Calculated properties

monoclinic hafnium oxide (space group P2₁/c), W(Hf)-Si(Hf) associate, net spin 2 μB at charge 0 and 1 μB at charge -1, in a metastable form at charge -1 by r²SCAN (remark: this method missed its lab check) -> transition level above valence band (0/-1) 4.23 eV, transition level below conduction band (0/-1) 0.36 eV
HfSiO4 (space group I41/amd), Bi on Si's site by DD-RSH-CAM (remark: spin-orbit coupling matters here, and is left out; this method missed its lab check) -> transition level above valence band (+1/0) 3.80 eV, transition level below conduction band (+1/0) 5.09 eV, transition level above valence band (0/-1) 4.25 eV, transition level below conduction band (0/-1) 4.64 eV, transition level above valence band (-1/-4) 7.66 eV, transition level below conduction band (-1/-4) 1.23 eV
HfZrO4 (space group Cmmm), Ag on Hf's site by G0W0 from r2SCAN + r2SCAN relaxation energies (remark: less sure for a partly filled d or f shell; the host's gap may be too narrow; not converged with the cell's size; not checked against measurements) -> transition level above valence band (+1/0) 0.90 eV, transition level above valence band (-2/-3) 2.77 eV
4H-silicon carbide, Mg(Si)-B(C) associate, on the hexagonal site of Si and the quasi-cubic site of C, net spin 1 μB at charge 0 and 0 μB at charge -1 by HSE (remark: one charge is never the lowest (negative U)) -> transition level above valence band (0/-1) 0.65 eV, transition level below conduction band (0/-1) 2.49 eV
monoclinic ZrO2 (space group P21/c), Ta on Zr's site next to a vacancy of O, in its lowest form at each charge by HSE (remark: its two charges lie on unlike sites or axes; not checked against measurements) -> transition level above valence band (+1/0) 4.40 eV, pressure coefficient of the transition level's height above the valence band (+1/0) 1 meV/GPa, pressure coefficient of the transition level's depth below the conduction band (+1/0) -4 meV/GPa